{"compound": "amorphous Si3N4 with surface densities of 4.3 NH2 and 4.3 NH per nm²", "system": "reaction N-H* + RuCpEt(CO)2 → N-RuEt(CO)2* + CpH (RuCpEt(CO)2 = dicarbonyl(cyclopentadienyl)(ethyl)ruthenium) at a full inhibitor layer of acetic acid (bound by AcOH + NH2* → C2H3O2* + NH3; 4.3 per nm²), 1.16 nm² surface unit cell", "method": "rev-vdW-DF2//r2SCAN+rVV10", "remark": "not checked against measurements; its edge-sharing tetrahedra may be unusually reactive; one patch of a glass that a learned potential made; the slab has a lower form", "ΔE‡ relative to the separated reactants [eV]": 2.18, "activation barrier from the adsorbed state [eV]": 2.91, "ΔETS = ETS(with inhibitor) − ETS(without inhibitor), best site on each surface [eV]": 1.30, "final-state energy with products adsorbed, relative to reactants at infinite separation [eV]": 1.35, "reaction energy from the separated reactants to the separated products [eV]": 1.56}
{"compound": "a-SiO2 (4.1 OH/nm²)", "system": "reaction Ru(chd)(CO)3 → Ru(chd)(CO)2* + CO (Ru(chd)(CO)3 = tricarbonyl(1,3-cyclohexadiene)ruthenium) at a full inhibitor layer of (dimethylamino)trimethylsilane (bound by SiMe3(NMe2) + H* → SiC3H9* + C2H7N; 2.8 per nm²), 1.45 nm² surface unit cell", "method": "r2SCAN+rVV10", "remark": "not checked against measurements; from a constrained structure, not a true saddle; one patch of a glass that a learned potential made; the slab has a lower form", "ΔE‡ relative to the separated reactants [eV]": 1.63, "activation barrier from the adsorbed state [eV]": 2.18, "ΔETS = ETS(with inhibitor) − ETS(without inhibitor), best site on each surface [eV]": 0.76}
{"compound": "fivefold site of ScF3(100)", "system": "ligand transfer F* + Si(CH3)4 → CH3* + SiF(CH3)3, which hands CH3 to a top Sc atom (originally bonded to 5 F), surface unit cell of 1.62 nm²", "method": "HSE06-D3(BJ)//r2SCAN+rVV10", "remark": "not checked against measurements; the product has a lower form", "reaction energy from the separated reactants to the separated products [eV]": 1.61, "energy change on desorption of the gaseous product [eV]": 1.50}
{"compound": "wurtzite Al0.75Sc0.25N with C on 2.08% of the anion sites and O on 2.08% of the anion sites", "system": "stress-free, one quasi-random Al36Sc12CN46O cell", "method": "DFT (LDA)", "longitudinal acoustic velocity along c (open circuit) [km/s]": 9.03}
{"compound": "amorphous InGaZnO4 (cooled at 3 K/ps)", "system": "In atom (bonded to 6 O at 2.11 to 2.45 Å), defect-free, quenched sample 8", "method": "LAK on r2SCAN geometries", "remark": "such values missed their lab check, which had only other elements; a learned potential made the glass", "indium-115 quadrupolar coupling C_Q [MHz]": 228}
{"compound": "Cl substituting for one W atom at a depth of 5.1 Å in Si-terminated tetragonal WSi2(112)", "system": "Cl does not stay on-site when relaxed", "method": "r2SCAN+rVV10 on rescaled rev-vdW-DF2 geometries", "remark": "the same calculation in rev-vdW-DF2 missed its lab check on pure metals", "E_sub (Cl from HCl(g) − ½H2(g), W to W(s)) [eV]": 6.60}
{"compound": "abstraction reaction SnCl2 + SiH3 → SnCl + SiH3Cl in the gas phase", "method": "ωB97X-D3(BJ)", "internuclear separation of the reacting Sn–Cl bond in the first reactant [Å]": 2.35, "Mayer bond order of the reacting Sn-Cl bond in the first reactant": 1.01, "Sn Hirshfeld charge (first reactant) [e]": 0.49}
{"compound": "the gas-phase reaction AgCl(PMe3) → AgCl + PMe3", "method": "a collision-limit estimate on ωB97M(2)//PBE0-D3(BJ)", "remark": "not checked against measurements", "log10(k∞,max/s⁻¹) at 200 °C": -2.6, "log10(k∞,max/s⁻¹) at 300 °C": 0.9, "log10(k∞,max/s⁻¹) at 400 °C": 3.4}
{"compound": "gaseous TiF4(NCMe)⁻", "system": "doublet, in loosely held pieces, anion of: (acetonitrile)tetrafluorotitanium", "method": "ωB97X-D3(BJ)", "Hirshfeld charge on Ti [e]": 0.47, "net charge on each F atom from Hirshfeld population analysis [e]": -0.35, "Hirshfeld ρs(Ti)": 0.90, "Hirshfeld Nα − Nβ for each F atom": 0.02}
{"compound": "bare Ru(0001)", "system": "Al atom (bonded to 3 C, and to 3 Ru of the surface) of intact adsorbed AlEt3, coverage 0.99 per nm²", "method": "r2SCAN ΔSCF on r2SCAN+rVV10 geometries", "remark": "not checked against measurements; partly dissociated, with a bond stretched by over 18%", "core-level Al 2p3/2 binding-energy shift (relative to Al bonded to 3 C in gaseous AlEt3, after adding the adsorbate-free surface's work function) [eV]": -1.16, "initial-state part of the Al 2p3/2 shift (relative to Al bonded to 3 C in gaseous AlEt3, after adding the adsorbate-free surface's work function) [eV]": 1.73, "final-state (screening) part of the Al 2p3/2 shift (relative to Al bonded to 3 C in gaseous AlEt3, after adding the adsorbate-free surface's work function) [eV]": -2.89}
{"compound": "bond scission in a free Mn(OH) molecule yielding Mn and OH", "method": "CCSD(T)//ωB97X-D3(BJ)", "remark": "not checked against measurements", "bond dissociation energy at 0 K [eV]": 3.35}
{"compound": "MoF5", "space_group": "C2/m", "method": "rev-vdW-DF2", "remark": "has imaginary modes; open d shells are described poorly without a U; only collinear orders in a small cell were searched", "M_tot per f.u. [Bohr magnetons]": 0.00, "site magnetic moment (max.) [Bohr magnetons]": 0.71}
{"compound": "La2O3", "space_group": "P-3m1, trigonal", "system": "A-type structure, in shear on (11-20) along [0001], other stresses relaxed", "method": "DFT-PBEsol", "remark": "not checked against measurements; the indices depend on the axes' setting, which may be turned 180° about c from the usual one", "critical engineering shear strain at the stress peak [%]": 35}
{"compound": "Ga2O3", "space_group": "C2/m, monoclinic", "system": "isostructural with β-Ga2O3, a > c > b, 104° between a and c, [10-1] tensile strain under uniaxial stress conditions", "method": "DFT-r2SCAN", "volume change at 1% tensile strain [%]": 0.4, "volume change at 2.5% tensile strain [%]": 1.2, "volume change at 5% tensile strain [%]": 2.4, "volume change at 7.5% tensile strain [%]": 3.7, "volume change at 8.8% tensile strain [%]": 4.4}
{"compound": "HfO2(-111) (monoclinic, hydroxylated, 2.3 terminal OH nm⁻² + 2.3 bridging OH nm⁻²)", "system": "surface Hf atom (bonded to 6 O, and to C of the adsorbate; 1.9 Å below the adsorbate-free surface's top heavy atom) beside intact adsorbed CO, surface coverage 0.76 nm⁻²", "method": "r2SCAN ΔSCF on r2SCAN+rVV10 geometries", "remark": "its lab check passed, but had no case like this; less sure for a transition metal in a compound", "Hf 4f7/2 chemical shift referenced to the substrate's own Hf 4f7/2 line [eV]": -0.15, "initial-state contribution to the Hf 4f7/2 core-level shift relative to the substrate peak [eV]": -0.26, "final-state relaxation term in BE(Hf 4f7/2) − BE(substrate Hf 4f7/2) [eV]": 0.11}
{"compound": "amorphous In-Ga-Zn oxide (In:Ga:Zn = 4:2:3)", "system": "In atom (bonded to 5 O; 3.95 Å from the defect) at an O vacancy (charge +2; the missing O was bonded to 1 In, 1 Ga and 1 Zn; nearest metals Zn at 2.2 Å, In at 2.2 Å, Ga at 2.3 Å, Zn at 3.3 Å and In at 3.4 Å)", "method": "DFT-r2SCAN", "remark": "not checked against measurements; a learned potential made the glass; without the cell's charged background, about 0.2 eV higher per unit of positive charge; with the core hole its sign may differ", "initial-state In 1s core-level shift (CLS) from the mean In binding energy in the defect-free film [eV]": 0.24, "defect-induced initial-state shift in the In 1s binding energy of the same atom [eV]": 0.06}
{"compound": "hydrogen-occupied oxygen vacancy (one H) in a-In-Ga-Zn-O, metal atomic ratio In:Ga:Zn = 1:4:1", "method": "DFT-r2SCAN", "remark": "a learned potential made the glass; not checked against measurements", "standard deviation among sites of the lowest single-hop barrier for hydrogen hopping from a metal to a hydroxyl, charge state +1 [eV]": 0.15, "spread (1σ) over sites in the smallest single-hop diffusion barrier of H among the cations, charge state +1 [eV]": 0.73}
{"compound": "amorphous In-Ga-Zn oxide (In:Ga:Zn = 2:1:2)", "system": "O atom (neighbours Zn at 1.93 Å (which has 4 O), Zn at 2.02 Å (4 O), Zn at 2.05 Å (4 O), In at 2.26 Å (5 O); 3.93 Å from the defect) at an O vacancy holding one H (charge -1; as H on metal; the missing O was bonded to 3 In and 1 Ga; nearest metals Ga at 1.6 Å, In at 2.2 Å, In at 2.4 Å, In at 2.5 Å and Ga at 3.4 Å)", "method": "HSE06 on r2SCAN geometries", "remark": "such values missed their lab check; a learned potential made the glass; the structure isn't a minimum in HSE06; it may ionize in a larger cell; metals trap two of the electrons, and in HSE06 such forms are almost never as stable as charge +1; the sign means little, as η is near 1", "C_Q(¹⁷O) [MHz]": -2.83, "EFG asymmetry parameter η": 0.77}
{"compound": "aqueous conversion of [Cu(C5H7O2)(OH)]⁻ (T-shaped, singlet, ligand bound by 2 carbonyl O) to [Cu(C5H7O2)(OH)]⁻ (linear, singlet, ligand bound by 1 carbonyl O)", "system": "ligand, in any protonation state: acetylacetonate", "method": "PBE0-D3(BJ)/SMD//B3LYP-D4 with no outer waters", "remark": "not checked against measurements", "standard Gibbs free energy change at 25 °C [kJ mol⁻¹]": 0.2}
{"compound": "CH3CH2CH* → CH3CH2C* + H* on the N-terminated ε-TaN(10-11) surface", "method": "harmonic transition-state theory on optB88-vdW//rev-vdW-DF2", "remark": "the same calculation in rev-vdW-DF2 missed its lab check on barriers", "log₁₀ of the forward rate constant kf (s⁻¹) at 200 °C": 9.7, "log₁₀ of the forward rate constant kf (s⁻¹) at 300 °C": 10.2, "log₁₀ of the forward rate constant kf (s⁻¹) at 400 °C": 10.6, "log10(k_rev/s⁻¹) at 300 °C, per site at unit coverages": 3.2}
{"compound": "a-TiO2 (4.1 OH/nm²)", "system": "MoOF4 adsorbed, 1.46 nm² surface unit cell", "method": "HSE06-D3(BJ)//r2SCAN+rVV10", "remark": "not checked against measurements; one patch of a glass that a learned potential made", "E_ads of the molecule (negative = bound) [eV]": -1.38}
{"compound": "fully H-covered 4H-SiC(0001) (one adatom on each surface Si site)", "system": "O atom (in HO2; bonded to H and O) of reacted O3 (split into OH (with H from the slab, on Si) and HO2 (with H from the slab, on Si)), surface coverage 1.02 nm⁻²", "method": "HSE06 ΔSCF on r2SCAN+rVV10 geometries", "remark": "other products may be lower; less sure, as electrons probably drifted into a level that the hole pulls down", "O 1s binding energy (referenced to the vacuum level of the adsorbate-free surface, calibrated to one measured line) [eV]": 538.81}
{"compound": "CCHCHCCCHO* → CCHCHCCCO* + H* on Mo(111)", "method": "harmonic transition-state theory on r2SCAN+rVV10//rev-vdW-DF2", "remark": "the same calculation in rev-vdW-DF2 missed its lab check on barriers", "log₁₀ of the forward rate constant kf (s⁻¹) at 200 °C": 8.0, "log₁₀ of the forward rate constant kf (s⁻¹) at 300 °C": 8.9, "log₁₀ of the forward rate constant kf (s⁻¹) at 400 °C": 9.6, "log10(k_rev/s⁻¹) at 300 °C, per site at unit coverages": 4.5}
{"compound": "gas-phase reaction SiF3(OSiH3) → SiF3 + OSiH3", "method": "a collision-limit estimate on CCSD(T)//PBE0-D3(BJ)", "remark": "not checked against measurements", "log10(k∞,max/s⁻¹) at 200 °C": -49.1, "log10(k∞,max/s⁻¹) at 300 °C": -37.4, "log10(k∞,max/s⁻¹) at 400 °C": -29.1}